The etch step (*O)3GeF + H2O(g) → (*O)2GeF(OH) + *OH (H2O breaking the Ge-O back bond; Ge in place of the reacting Si atom) on α-cristobalite SiO2(101) surface with 4.9 single silanols/nm² (1.63 nm² cell) was studied in transition-state theory on HSE06-D3(BJ)//r2SCAN+rVV10 with a CCSD(T) cluster correction (remark: r2SCAN+rVV10 missed its lab check on barriers; a higher saddle may lie on the way), where its log10 of the rate of crossing the barrier in s⁻¹ (from the gas at 1 Torr, per free site, 25 °C) equals -14.2, its log10 of the rate of crossing the barrier in s⁻¹ (from the gas at 1 Torr, per free site, 250 °C) equals -7.4, its log10 of the rate of crossing the barrier in s⁻¹ (from the gas at 1 Torr, per free site, 600 °C) equals -3.6, its log10 of the rate constant of crossing the barrier in s⁻¹ (from the adsorbed state, 25 °C) equals -13.9, its log10 of the rate constant of crossing the barrier in s⁻¹ (from the adsorbed state, 250 °C) equals -2.9 and its log10 of the rate constant of crossing the barrier in s⁻¹ (from the adsorbed state, 600 °C) equals 3.0.

A carbon interstitial (C_i) in β-Si3N4 (in its lowest form at each charge) was studied in DFT-r2SCAN (remark: the supercell may bias an open shell's anisotropy; not checked against measurements), where its lowest principal value of the elastic dipole (positive if it expands the crystal) (charge 0) equals 3.4 eV, its middle principal value of the elastic dipole (positive if it expands the crystal) (charge 0) equals 8.2 eV and its highest principal value of the elastic dipole (positive if it expands the crystal) (charge 0) equals 12.5 eV.

Within RPBE//r2SCAN+rVV10, initially bare Mo(110), after adsorbing 10.7 H per nm² (0.84 nm² cell) (remark: r2SCAN+rVV10 missed its lab check on level shifts) is found to have a work function of 4.48 eV and a change in work function from the unmodified surface of 0.10 eV.

An O atom (bonded to 4 In; 3.67 Å from the defect) at interstitial H (charge +1; as a hydroxyl; nearest metals Ga at 2.4 Å, In at 2.6 Å, In at 2.9 Å, In at 3.1 Å and In at 3.3 Å) in non-crystalline In–Ga–Zn oxide with [In]:[Ga]:[Zn] = 10:1:1 was studied in DFT-r2SCAN (remark: not checked against measurements; a learned potential made the glass; includes a lasting rearrangement of the glass; without the cell's charged background, about 0.2 eV higher per unit of positive charge; with the core hole its sign may differ), where its initial-state O 1s binding-energy shift (relative to its element's mean in the defect-free film) equals -0.06 eV and its initial-state O 1s binding-energy shift (relative to the same atom without the defect) equals -0.04 eV.

Within PBE0-D3(BJ)//ωB97X-D3(BJ), the gas-phase abstraction Ni(tmeda)Cl2 + CH3 → Ni(CH3N(CH3)CH2CHN(CH3)CH3)Cl2 + CH4 (tmeda: tetramethylethylenediamine) (remark: the same calculation in ωB97M-V missed its lab check on transition metals' reaction enthalpies; spin-contaminated) is found to have a reaction enthalpy at 298 K of -77.6 kJ/mol.

Within B3LYP-D4/C-PCM, the aqueous cleavage of the Si-O bond of SiF3-OSiH3 (a cluster model of SiO2) by water (helped by NH4⁺) (3 further explicit waters, etchant at 1 mol/L, associative path) (remark: this method missed its lab check) is found to have a Gibbs energy rise at 25 °C (between the two points that set ωB97M-V's barrier) of 40.7 kJ/mol.

Within TASK on r2SCAN geometries, Zr-doped ZnO (P63mc, 2.78% of Zn sites substituted, 1.2×10²¹ cm⁻³) (periodic array of neutral dopants, at the undoped r2SCAN lattice, no spin-orbit coupling) (remark: not checked against measurements) is found to have a Fermi level above the conduction band edge (undoped host with as many electrons in jellium) of 1.641 eV.

the reaction SiH* → H* + Si* on Sc/Si-terminated ScSi(010) (axes c < a < b) was studied in optB88-vdW//rev-vdW-DF2 (remark: the same calculation in rev-vdW-DF2 missed its lab check; the program warned about an electronic state), where its activation barrier from the adsorbed reactant equals 0.41 eV.